formula; case; method; distance between the copper solute and its closest ruthenium neighbor [Å]; net Bader charge of the Cu solute [e]; Cu solute Voronoi volume [Å³]
Cu in hcp Ru at the symmetric tilt grain boundary with boundary plane (11-23) and rotation axis [1-100]; preferred segregation site, areal solute density 1/0.83 nm⁻²; r²SCAN; 2.64; 0.10; 15.4